Task: estimate the DFT-r2SCAN result for RbAlMo2O8 (P-3m1).
Answer: cell volume per atom 17 Å³ per atom

Task: estimate the r2SCAN+U result for TaMoO4 (tantalum molybdenum oxide) (No. 113).
Answer: cell volume per atom 12 Å³ per atom

Q: What does DFT-r2SCAN give for RbNaCrO4 (rubidium sodium chromium oxide) (No. 82)?
A: The cell volume per atom is 19 Å³ per atom.

Q: What does r2SCAN+rVV10 give for K2RhO2 (Immm)?
A: The cell volume per atom is 16 Å³ per atom.